Computed values

O2 on O-covered Re(0001) (θ_O = 1/4 ML) / r²SCAN (VASP, free layers: 2, k points: 12, layers: 4) (remark: may be unconverged) / initial work function before O2 adsorbs 5.10 eV
insertion CF(OH) + H3Si–NH2 → H3Si–CF(OH)–NH2 / ωB97M-V (PySCF, def2-TZVPD, basis: def2-QZVPPD) / binding energy of the pre-reaction complex -62.60 kJ mol⁻¹
(11-21) grain boundary in Ru with interstitial C at site 1 / r²SCAN (VASP, on a learned potential's structure, cutoff ev: 450, mesh ang: 32, semicore: True) / segregation energy normalised per defect -0.58 eV / grain boundary energy per unit area 0.59 J m⁻²
P_Si in the film at the a-Y0.33Si0.67/Si interface (sample 4, site 3, neighbors: 3 Y, 3 Si) / DFT (r2SCAN) / added volume ΔV from the dopant 2.53 Å^3 / residual ΔE after dopant removal 0.00068 eV / absolute residual ΔV after dopant removal 0.29 Å^3
Σ13(510) boundary in copper with carbon occupying interstice 1, the host atom at the loose site replaced by oxygen and the one at the tight site removed / DFT (r2SCAN) / segregation energy normalised per defect -0.82 eV / excess free volume 1.05 angstrom / specific resistance γ_R 0.485 fΩ m²
atom of selenium inserted among 2 Ti and 6 Si neighbours in a void of the amorphous Ti0.50Si0.50 contact film on Si (sample no. 1, site no. 2) / r²SCAN (VASP, relaxed, force limit: 0.01) / E_seg relative to the bulk -1.83 eV / ΔΦ_Bn 0.056 eV / added volume ΔV from the dopant 13.1 Å^3
a (10-12) grain boundary in Ru with its roomy atom taken out and its tight atom taken out / DFT (r2SCAN) / excess free volume 0.0941 angstrom / specific resistance γ_R 0.536 fΩ m²
Sb-on-Si defect in atomic layer 4 (site 3, next to 4 Si atoms) of the Si/amorphous Ti0.50Si0.50 junction, sample 7 / HSE06+SOC / E_seg relative to the bulk -0.46 eV / ΔΦ_Bn -0.663 eV
O/Pt/Pt/Pd(111) / r²SCAN (VASP, free layers: 2, layers: 4) / adsorption energy of oxygen at a coverage of 1/4 ML -1.19 eV
Σ11 (113) coincidence site lattice (CSL) boundary in Mo / LDA (CP2K, unrelaxed, basis: double-ζ polarised, mesh ang: 28, transmission mesh ang: 130) / specific resistance γ_R 0.829 fΩ m²
B substituting for Ge in the amorphous layer at the Ti0.50(Si,Ge)0.50/Si0.5Ge0.5 interface (site 3, coordinated by 4 Ti and 3 Si, wide sample 3) / DFT (r2SCAN) / added volume ΔV from the dopant -16.9 Å^3 / residual ΔE after dopant removal 0.00029 eV / absolute residual ΔV after dopant removal 0.20 Å^3
a Σ9(114) grain boundary in W with Cl in hole 1 / r²SCAN (CP2K, on a learned potential's structure, mesh ang: 28, transmission mesh ang: 130) / specific resistance γ_R 1.728 fΩ m²
Σ19(331) GB of Rh decorated with N in interstice 1 / PET-MAD (a learned potential) / segregation energy normalised per defect -0.72 eV / grain boundary energy per unit area 0.48 J m⁻² / excess free volume 0.575 angstrom
Σ = 5 (310) boundary in copper containing oxygen in interstitial void 1 / DFT (r2SCAN) / excess free volume 0.730 angstrom / specific resistance γ_R 0.947 fΩ m²
H hop via O–Si⁴⁺–O in a-SiO2 (model A, site 100, θ(Si–O–Si) = 144°, 140°, q = +1) / HSE06 (VASP, on relaxed structures, force limit: 0.01, relaxer: hse06) / formation energy (references: atom in bulk crystalline Si, host with the same charge) -5.00 eV
oxygen adlayer on a Ti(0001) slab strained by +1% / the mean of r²SCAN and BEEF-vdW / adsorption energy of oxygen at a coverage of 1/4 ML -6.10 eV / incremental adsorption energy of O from 1/4 to 1/2 ML coverage -5.80 eV / adsorption energy of oxygen on increasing the coverage from 1/2 to 1 ML -5.03 eV / ΔΦ at 1/4 ML -0.19 eV / perpendicular O vibrational frequency at 1/4 ML 459 cm^-1 / energy change on swapping the surface and subsurface layers under oxygen 0.00 eV atom⁻¹